Computed values

reduced-density amorphous InGaZnO<sub>4</sub> (ρ = 5.24 g cm⁻³), O atom (neighbours Zn at 1.84 Å (which has 3 O), Ga at 1.85 Å (4 O), Zn at 1.89 Å (3 O); 2.8 Å from the defect) at an O vacancy (charge +2; the missing O was bonded to 1 In and 3 Zn; nearest metals In at 2.2 Å, Zn at 2.3 Å, Zn at 2.4 Å, Zn at 2.5 Å and Ga at 3.6 Å), 1 eV broadening, energy scale calibrated to ZnO's measured peak by LAK with a full core hole on r²SCAN geometries (remark: such values missed their lab check; a learned potential made the glass; includes a lasting rearrangement of the glass) → photon energy at which the O K-edge absorption cross section first reaches 0.25 Mb 531.85 eV, intensity-weighted mean energy of the O K-edge absorption (528–548 eV) 538.70 eV, E<sub>peak</sub> (O K-edge XAS, peak 1 of 3) 534.9 eV, O K-edge absorption peak energy (2nd of 3 peaks) 540.7 eV, O K-edge XAS peak energy E<sub>peak</sub> (3rd of 3) 543.4 eV